ωB97M-V//ωB97X-D3(BJ) gives gaseous GaMe3(py) (name: trimethyl(pyridine)gallium) a C 2p character of the orbital vacated on vertical ionization of 76 %, a Ga 4p character of the orbital vacated on vertical ionization of 10 %, a H 1s character of the orbital vacated on vertical ionization of 6 %, a C 2s character of the orbital vacated on vertical ionization of 5 % and a r.m.s. radius of the orbital that loses an electron on vertical ionisation of 2.0 Å.
ωB97M-V//ωB97X-D3(BJ) gives gaseous WHEt5 (name: pentaethylhydridotungsten) a C 2p character of the orbital vacated on vertical ionization of 57 %, a H 1s character of the orbital vacated on vertical ionization of 19 %, a W 5d character of the orbital vacated on vertical ionization of 16 % and a r.m.s. radius of the orbital that loses an electron on vertical ionisation of 2.2 Å.